Q: What does r2SCAN give for monoclinic Sc3LaSe6 in P21/m?
A: The density is 5.12 g/cm^3, the E_hull (compound itself excluded from the hull) is 36 meV atom⁻¹ and the cohesive energy (E_coh) is 5.16 eV atom⁻¹.

Task: estimate the r2SCAN result for hexagonal CdBaOTe in P63mc.
Answer: density 5.75 g/cm^3, E_hull (compound itself excluded from the hull) -45 meV atom⁻¹ and cohesive energy (E_coh) 3.80 eV atom⁻¹

Task: estimate the r2SCAN result for trigonal Zn2CaN2 in P-3m1.
Answer: density 5.39 g/cm^3, E_hull (compound itself excluded from the hull) -95 meV atom⁻¹ and cohesive energy (E_coh) 3.47 eV atom⁻¹

Q: What does r2SCAN give for monoclinic VZnBiO5 in P21/c?
A: The density is 6.03 g/cm^3, the E_hull (compound itself excluded from the hull) is 11 meV atom⁻¹ and the cohesive energy (E_coh) is 4.81 eV atom⁻¹.

Q: What does r2SCAN+rVV10 give for NdTa3O9 in P21/m?
A: The density is 8.88 g/cm^3 and the E_hull (compound itself excluded from the hull) is -9 meV atom⁻¹.

Q: What does r2SCAN give for orthorhombic AuLa3O in Pnma?
A: The density is 8.19 g/cm^3, the E_hull (compound itself excluded from the hull) is 17 meV atom⁻¹, the cohesive energy (E_coh) is 5.20 eV atom⁻¹ and the total DOS at the Fermi energy is 0.60 per eV per atom.

Measurements on SnS2 (P-3m1) find a cohesive energy of 3.49 eV per atom (heats of formation). Measurements on SnS2 (α) find a density of 4.5 g/cm³.
Task: estimate the r2SCAN+rVV10 result for tetragonal tin disulfide (SnS2) in P42/nmc.
Answer: density 3.92 g/cm^3, E_hull (compound itself excluded from the hull) 107 meV atom⁻¹ and cohesive energy (E_coh) 3.62 eV atom⁻¹

Q: What does r2SCAN give for orthorhombic CrNdB4 in Pbam?
A: The density is 6.29 g/cm^3, the E_hull (compound itself excluded from the hull) is -27 meV atom⁻¹ and the total DOS at the Fermi energy is 0.05 per eV per atom.

Measurements on PbLi2GeS4 (I-42m) find a density of 4.244 g/cm³ (tetragonal, 173 K, calculated from X-ray cell).
Q: What does r2SCAN+rVV10 give for tetragonal PbLi2GeS4 in I-42m?
A: The density is 4.25 g/cm^3, the E_hull (compound itself excluded from the hull) is -21 meV atom⁻¹ and the cohesive energy (E_coh) is 3.79 eV atom⁻¹.

Task: estimate the r2SCAN result for cubic GaPdV6 in Pm-3.
Answer: density 7.26 g/cm^3, E_hull (compound itself excluded from the hull) 21 meV atom⁻¹, cohesive energy (E_coh) 4.57 eV atom⁻¹ and total DOS at the Fermi energy 1.02 per eV per atom

Task: estimate the r2SCAN+rVV10 result for monoclinic HgMg2Se3 in Cc.
Answer: density 4.99 g/cm^3, E_hull (compound itself excluded from the hull) 33 meV atom⁻¹ and cohesive energy (E_coh) 3.11 eV atom⁻¹

Task: estimate the rev-vdW-DF2 result for orthorhombic nitronium hexafluoroantimonate ((NO2)SbF6) in Cmmm.
Answer: density 3.33 g/cm^3 and E_hull (compound itself excluded from the hull) -80 meV atom⁻¹